Calculated properties

HfPt2Ag (I4/mmm) was studied in r²SCAN, where its principal EFG component Vzz at the Hf site equals -9.47 ×10²¹ V/m², its Hf quadrupolar coupling constant CQ (absolute value) equals 772 MHz, its highest-frequency Hf NQR line equals 165 MHz, its principal EFG component Vzz at the Pt site equals 3.88 ×10²¹ V/m² and its quadrupole asymmetry parameter for platinum equals 0.00.

BaRhIrSb₂ (#119) was studied in r2SCAN+rVV10, where its principal EFG component Vzz at the Ir site equals 1.97 ×10²¹ V/m² and its quadrupole asymmetry parameter for iridium equals 0.00.